Simulation summary

At the r2SCAN ΔSCF on r2SCAN+rVV10 geometries level, an O atom (in O2; bonded to O, and to Si of the surface; accepting an H bond from N) of reacted O3 (split into H2NO (with NH2 from the slab, with no bond to the surface) and O2 (on Si)) on β-Si₃N₄ (101̄0) facet functionalized with NH₂ at 4.5/nm² and NH at 4.5/nm² (θ = 0.76 nm⁻²) (remark: not checked against measurements; other products may be lower) shows a ΔBE_initial(O 1s) vs O bonded to O in gas-phase O₃ of -2.51 eV. At the r2SCAN ΔSCF on r2SCAN+rVV10 geometries level, an O atom (bonded to C, and to Hf of the surface) of intact adsorbed dicobalt hexacarbonyl tert-butylacetylene on fluorinated monoclinic HfO₂(1̄11) surface (18.3 F/nm²) (θ = 0.76 nm⁻²) (remark: not checked against measurements; the surface is metastable, as it has a lower form; a bond of the surface opens) shows an initial-state part of the O 1s shift (relative to O bonded to C in gaseous CCTBA) of 1.31 eV. At the r2SCAN ΔSCF on r2SCAN+rVV10 geometries level, an O atom (in C2H6GaO3; bonded to O and C) of the adsorbed product of the step O-GaMe2* + O3 → O-GaMe(OOOMe)* (earlier: GaMe3 binds at O-H and loses Me as CH4) on hydroxylated β-Ga₂O₃(010) surface with 5.8 terminal and 5.8 bridging OH groups per nm² (θ = 0.73 nm⁻²) (remark: its lab check passed, but had no case like this; the product may have lower forms) shows an initial-state contribution to the substrate-referenced oxygen 1s binding-energy shift of 2.33 eV. According to PBEsol ΔSCF on HSE06 geometries, an O atom (bonded to 3 Zn at 1.96 to 2.04 Å and 1 In at 2.14 Å; 2.9 Å from the defect's centre; 2.8 Å into the amorphous InGaZn4O7 from the interface) at an O vacancy with added N (charge 0; spin moment 1 μB; 2.2 Å into the amorphous InGaZn4O7 from the interface) in a stack of bilayer of a-Al₂O₃ on top of a-InGaZn₄O₇ (remark: atoms' shifts narrowly missed their lab check; one small model of the interface) has a contribution of initial-state effects to the oxygen 1s XPS shift compared with the same atom without the defect of 0.19 eV and an O 1s chemical shift due to final-state effects, relative to the same atom in the defect-free system of -0.28 eV. According to r2SCAN ΔSCF on r2SCAN+rVV10 geometries, an O atom (in O3Ru; bonded to Ru, and to Si of the surface) of reacted RuO4 (split into O2Ru (on Ge and Si), O (on Si) and O (on Ge and Si)) on Si₀.₅Ge₀.₅(100) surface with OH bound to the Si atom and H to the Ge atom of each dimer, on alternating sides of the row (θ = 0.82 nm⁻²) (remark: not checked against measurements; one random arrangement of the alloy; other products may be lower) has an O 1s BE shift, initial-state part (reference: O bonded to Ru in gas-phase RuO₄) of -2.84 eV. At the r2SCAN ΔSCF on r2SCAN+rVV10 geometries level, an O atom (in C4FeO4; bonded to C; 2.7 Å above the adsorbate-free surface's top heavy atom; one of 2 alike) of the adsorbed product of the step Fe(CO)5 → Fe(CO)4* + CO on hydroxylated α-Al2O3(0001), with 15.3 bridging OH per nm² (coverage 0.73 per nm²) (remark: its lab check passed, but had no case like this; the product may have lower forms) shows an initial-state contribution to the substrate-referenced oxygen 1s binding-energy shift of 3.65 eV. At the r2SCAN ΔSCF on r2SCAN+rVV10 geometries level, an O atom (bonded to H and C; donating an H bond to O) of intact adsorbed acetic acid on bare Cu2O(111) (coverage 0.81 per nm²) (remark: its lab check passed, but had no case like this; another termination may be more stable; the surface is metastable, as it has a lower form; includes a rearrangement of the slab) shows an initial-state contribution to the substrate-referenced oxygen 1s binding-energy shift of 0.76 eV. According to PBEsol ΔSCF on HSE06 geometries, an O atom (bonded to 4 Hf at 2.11 to 2.36 Å; 2.3 Å from the defect's centre; 5.2 Å into the monoclinic HfO2 from the interface) at an O vacancy (charge +1; spin moment 1 μB; 5.9 Å into the monoclinic HfO2 from the interface) in a stack of monoclinic HfO2(001) on amorphous SiO2 (remark: atoms' shifts narrowly missed their lab check; one small model of the interface) has a contribution of initial-state effects to the oxygen 1s XPS shift compared with the same atom without the defect of 0.53 eV and an O 1s chemical shift due to final-state effects, relative to the same atom in the defect-free system of -0.10 eV.